Simulation summary

Formula & Space group & Case & Functional & Remark & Result \\
\hline
one extra Sb atom in organosilicate glass (SiCOH) with a 1:1 methyl:Si ratio & - & in charge state +1, EF = (E_VBM + E_CBM)/2, averaged over the most favourable site per cell & DD-PBE0 on r2SCAN geometries & not checked against measurements; the glass is a bond-switching model & solution energy (against a free Sb atom) 0.36 eV \\
added Ru atom in a-Ta50C25N25 & - & relaxation started from the biggest holes in the network, averaged over sites & PBEsol on r2SCAN geometries & not checked against measurements; a learned potential made the glass; the glass settled further at some sites & solution energy (against bulk Ru) 0.12 eV \\
one additional In atom in an amorphous borosilicate network with four B atoms per 15 Si atoms & - & charge 0 e, most stable site in each amorphous cell, cell-averaged & PBEsol on r2SCAN geometries & not checked against measurements; the glass is a bond-switching model & solution energy (against bulk In) 2.27 eV; solution energy (against a free In atom) -0.46 eV \\
added Mg atom in a-Si2N2O & - & in charge state +2, EF = (E_VBM + E_CBM)/2, averaged over the most favourable site per cell & r2SCAN+rVV10 on r2SCAN geometries & not checked against measurements; a learned potential made the glass; the guest binds to a flaw of the glass in some cells & solution energy (against bulk Mg) -0.20 eV; solution energy (against a free Mg atom) -2.01 eV \\
scandium trialuminide & Pm-3m, no. 221 & N at a vacancy trap on the Sc sublattice, 4 Al and 1 Sc around N, counting Sc vacancy formation relative to pure Sc, N supplied by NH3 with loss of H2 & DFT-r2SCAN & not checked against measurements & solution energy (without zero-point energy) 2.55 eV; solution energy (with zero-point energy) 2.12 eV \\
TiN & Fm-3m & interstitial Ru & optB86b-vdW on r2SCAN geometries & not checked against measurements & solution energy (against bulk Ru) 9.46 eV \\
bridged organosilica glass (SiCOH) with 25% CH2 and 75% O bridges (simulated as Si32C16O48H32) & - & one Ar atom, most stable site in a single supercell, center 3.32 Å from the nearest unperturbed host atom, shortest guest–host distance d(Ar–H) = 3.33 Å & rev-vdW-DF2 on r2SCAN+rVV10 geometries & not checked against measurements; the glass is a bond-switching model & solution energy (from the free gas, negative if bound) -0.23 eV \\
added Ir atom in a-Ta50Si20N30 & - & relaxation started from the biggest holes in the network, averaged over sites & DFT-r2SCAN & not checked against measurements; a learned potential made the glass; the glass settled further at some sites & solution energy (against bulk Ir) -0.64 eV \\